Calculated properties

| crystal | case | functional | remark | result |
|---|---|---|---|---|
| amorphous HfO2 surface bearing 6.7 OH groups per nm² | reaction O-H* + HfCp(OMe)3 → O-Hf(OMe)3* + CpH (HfCp(OMe)3 = (cyclopentadienyl)trimethoxohafnium) at a full inhibitor layer of aniline (bound by aniline + OH* → C6H6N* + H2O; 4.2 per nm²), less one molecule per cell,, 1.19 nm² supercell | HSE06-D3(BJ)//r2SCAN+rVV10 | not checked against measurements; one patch of a glass that a learned potential made | reaction energy to the adsorbed products, relative to the separated reactants -0.56 eV; ΔE_r for non-interacting reactants going to non-interacting products -0.55 eV |
| TiN(100) (clean surface) | reaction [C2H5S2]* + MoCl5 → Cl* + [C2H5S2]MoCl4* at a full inhibitor layer of 1,2-ethanedithiol (bound by ethanedithiol → C2H5S2* + ½ H2; 3.4 per nm²), less one molecule per cell,, 1.78 nm² supercell | optB88-vdW//r2SCAN+rVV10 | not checked against measurements; in the adsorbed product the ligand only bridges to the surface; other bonds change too; the reference layer relaxed to a lower form | reaction energy to the adsorbed products, relative to the separated reactants -3.66 eV |